Simulation summary

crystal  symmetry  system  theory  remark  result  experiment
TiZr₂HfS₈  I4̄2m  -  r²SCAN  without LO-TO splitting  highest Γ-point phonon frequency 406 cm-1  -
FeB-type TiSi  -  +3% [001] uniaxial strain  rev-vdW-DF2  -  DOS near E_F (about ±0.2 eV) 0.352 states/eV per atom  -
Ni₆CoMn  P4/mmm  -  r²SCAN  -  DOS near E_F (about ±0.2 eV) 0.876 states/eV per atom; spin polarisation near the Fermi level -64.47 %; largest local magnetic moment (spin contribution) 3.526 μ_B  -
In₂NAs  Pmn2₁  +3.6% isotropic strain within the (001) plane  MACE-MPA-0 (machine-learned potential)  -  lowest q = 0 optical phonon frequency ν_opt (minus sign if imaginary) 46.06 cm-1  -
AlInMn  Fmmm  -  PET-OMat-S (machine-learned potential)  -  ΔE_f -0.01 eV per atom  -
Sn₅S₂SeTe₂  I4mm  using the Pb₅S₂SeTe₂ cell parameters  PBE  -  theoretical E_g^dir 0.432 eV  -
Ru2FeSn  Fm-3m  +1.2% biaxial strain in the (001) plane  LDA  -  net magnetization 0.97 μB per atom  unstrained Ru2FeSn (Heusler, Fm-3m): saturation moment per atom 0.825 μB (77 K, in a field of 7 kOe)
GaCu  P4/mmm  -  PBE  doubtful  ⟨v_F⟩ 10.29 10⁵ m/s  -
MgO  -  -  PBEsol  -  ΔE relative to P42/mnm -144.9 meV atom⁻¹  -
AlAuTe₂  P3m1  -2.4% isotropic strain within the (0001) plane  PBEsol  -  strain perpendicular to the (0001) plane 2.034 %  -
PbMgO₂I₂  Pmm2  -  LDA  -  V/N 22.8 Å³ per atom  -
SnSiGe₂  R3m  -1% isotropic strain within the (0001) plane  r²SCAN  -  theoretical bandgap energy 0.00 eV  -
ScCdInO4  R3m  -  PBE  -  unit cell dimension a 3.495 Å; c-axis length 28.26 Å; density 5.600 g/cm3; avg. NN distance r_NN 2.137 Å; minimum first-shell coordination distance d_min of Sc 2.019 Å; distance from Sc to its farthest first-shell neighbor 2.152 Å  -
SnNiLa₂O₆  P2₁/c  ISPIN = 1  PBEsol+U  doubtful: it includes the strain energy of another functional's geometry  energy with respect to the ferromagnetically initialized state 2163 meV per Ni atom  -
NiPd₂MoGe₂  P4̄m2  -  PBE  -  V/N 15.1 Å³ per atom  -
Ti₃NbSi₄  Pmmm  -  r²SCAN  -  V/N 14.8 Å³ per atom  -
AlCu₃Pd₃Fe  P4̄m2  -  AM05  -  DOS near E_F (about ±0.2 eV) 0.613 states/eV per atom; spin polarisation near the Fermi level -61.33 %; largest local magnetic moment (spin contribution) 3.081 μ_B  -
Al₅Ag₂Co  P3̄m1  uniaxial [0001] strain of +1.6%, laterally clamped  PBE  -  DOS near E_F (about ±0.2 eV) 0.438 states/eV per atom; spin polarisation near the Fermi level -3.62 %; largest local magnetic moment (spin contribution) 0.678 μ_B; strain energy per atom 1.969 meV atom⁻¹; tension-positive uniaxial stress 2.437 GPa  -
SbBN₂  P3̄m1  -  rev-vdW-DF2  -  lowest q = 0 optical phonon frequency ν_opt (minus sign if imaginary) 10.53 cm-1  -
CoFeBaAs₂  I4̄m2  +2% isotropic strain within the (001) plane  SCAN  -  DOS near E_F (about ±0.2 eV) 0.466 states/eV per atom  -
RuTiPb₂O₆  I4/m  -  SevenNet-0 (machine-learned potential)  without LO-TO splitting  highest Γ-point phonon frequency 698 cm-1  -
PbSiGe₂  P4̄m2  -2% [110] uniaxial strain  SevenNet-0 (machine-learned potential)  doubtful: it relaxed to a cell whose proportions differ from the given one's by over 8%  strain energy per atom 0.737 meV atom⁻¹; tension-positive uniaxial stress -0.428 GPa  -
Ni₃RuSi₈  Cmmm  -  PBEsol  -  density 5.160 g/cm3; avg. NN distance r_NN 2.344 Å; unit cell dimension a 7.742 Å; lattice parameter b 10.87 Å; c-axis length 3.838 Å; mean distance between the ruthenium site and the 8 closest atoms 2.393 Å  -
FePtPdNi  Pmmm  -  PBEsol  -  DOS near E_F (about ±0.2 eV) 0.886 states/eV per atom; ⟨v_F⟩ 3.210 10⁵ m/s; spin polarisation near the Fermi level -53.87 %; largest local magnetic moment (spin contribution) 3.123 μ_B  -
InCuF₄  C2/m  -2.4% biaxial (001) strain at constant perpendicular cell length  PBE0  doubtful: the step to a band edge, which was taken from another method's bands, may not hold here  theoretical bandgap energy 1.22 eV  -
ScMg2Se3F  P-6m2  +3% biaxial strain in the (0001) plane  WC  -  V/N 19.1 Å³ per atom  -
CGeSi₄  Imm2  -  PBE  doubtful: it includes the strain energy of another functional's geometry  ΔE_f 0.28 eV per atom  -
ZrSSe  -  free-standing 2D crystal, using the TiSSe cell parameters  r²SCAN  -  E_vac − E_F 5.50 eV  -
GaAlSb2  R3m  at 0.5 GPa  SCAN  -  theoretical E_g^dir 0.270 eV  -
Zr₃HfO₈  Amm2  +1.5% isotropic strain within the (001) plane  PBE  -  V/N 11.7 Å³ per atom  -
CrFe2  Fmmm  -  PBEsol  -  V/N 10.9 Å³ per atom  -
TiZrN₂  P6̄m2  -1.5% isotropic strain within the (0001) plane  PET-MAD-S 1.6 (machine-learned potential)  -  strain energy per atom 8.648 meV atom⁻¹; average in-plane normal stress (+ tensile, − compressive) -8.733 GPa  -